Calculated properties

orthorhombic MgMnSnO4 (Imma, #74) was studied in r²SCAN+U, where its ΔE to next VB (same spin) equals 0.00 eV.

Within r²SCAN+rVV10, monoclinic AgAuBr2 (C2/m, #12) is found to have a shortest Au–Br distance of 2.43 Å and a shortest Ag–Br distance of 2.86 Å.

hexagonal Zr2Co12P7 (P-6, #174) was studied in r²SCAN, where its electronic DOS at the Fermi energy equals 0.34 per eV per atom.

Within r²SCAN+rVV10, K2ScP2S7 (P-1) is found to have an average electron effective mass of 2.20 m_0.